DFT results

KPtF6 (space group R-3m) | r²SCAN | DOS within ~0.4 eV of E_F 0.901 states/eV per atom
Mo-Ru-Al compound MoRu₄Al₃ (space group #123), V_Mo (q = 0) center, 32 atoms per supercell | r²SCAN | DOS within ~0.4 eV of E_F 0.607 states/eV per atom
Hf₃Zr₃CN₅ (space group #156), V_Hf (q = 0) center (site 1 of 3), 36 atoms per supercell | MS-B86bl | DOS within ~0.4 eV of E_F 0.241 states/eV per atom
Y-Zr-Co compound YZrCo₂ (space group #123) | GGA-PBEsol | DOS within ~0.4 eV of E_F 0.835 states/eV per atom | degree of spin polarisation around E_F -4.21 % | maximum atom-resolved spin moment 0.512 Bohr magnetons
Ti₄Al₇Ge (titanium aluminum germanide) (space group #5), two widely spaced dopants | MS2 | DOS within ~0.4 eV of E_F 0.477 states/eV per atom
Ba₂Pt₂InSnGe₄ (space group #99) | HSE | DOS within ~0.4 eV of E_F 0.293 states/eV per atom
HfRhPtZn (space group I-4m2), Ga substituting for Pt, 1 in 8 | r2SCAN+rVV10 | DOS within ~0.4 eV of E_F 0.345 states/eV per atom
Ti₃Nb₂Al₂C₃ (titanium niobium aluminum carbide) (space group #166) | HSE12s | DOS within ~0.4 eV of E_F 0.278 states/eV per atom
HfZrCu6 (space group Pmm2), neutral Cu vacancy (site 3 of 4), 32-atom cell | GGA-PBEsol | DOS within ~0.4 eV of E_F 0.520 states/eV per atom
Ti-Pd-Bi compound Ti₆PdBi (space group #200), V_Ti (q = 0) center, 32 atoms per supercell | GGA-PBEsol | DOS within ~0.4 eV of E_F 1.227 states/eV per atom
vanadium(IV) selenide (VSe₂) (space group #187) | optB88-vdW | DOS within ~0.4 eV of E_F 0.456 states/eV per atom | degree of spin polarisation around E_F -33.68 % | maximum atom-resolved spin moment 0.965 Bohr magnetons
Pd₃NiGe₄ (palladium nickel germanide) (space group #6), V_Pd (q = 0) center (site 3 of 3), 32 atoms per supercell | HSEsol | DOS within ~0.4 eV of E_F 0.244 states/eV per atom
Ni-Cu-Al compound NiCu₂Al₄ (space group #139), Al_Ni (q = 0) center, 28 atoms per supercell | r²SCAN | DOS within ~0.4 eV of E_F 0.242 states/eV per atom
Mn-Fe-Co-Ni compound Mn₂Fe₃Co₂Ni₃ (space group #6), V_Mn (q = 0) center (next to 2 Co, 1 Fe, 3 Mn and 6 Ni), 30 atoms per supercell | GGA-PBEsol (remark: doubtful) | DOS within ~0.4 eV of E_F 1.296 states/eV per atom | degree of spin polarisation around E_F 4.62 % | net magnetic moment of the simulation cell (spin only) 31.41 Bohr magnetons | maximum atom-resolved spin moment 2.571 Bohr magnetons
Y-Ru-In compound Y₆RuIn₂ (space group #157), Cd_In center, on 1 of 6 sublattice sites | HSE (remark: doubtful: this method may have relaxed the cell to another structure than the given one) | DOS within ~0.4 eV of E_F 0.826 states/eV per atom
Ta-Ni-Al compound Ta₂NiAl₃ (space group #194) | LDA | DOS within ~0.4 eV of E_F 0.460 states/eV per atom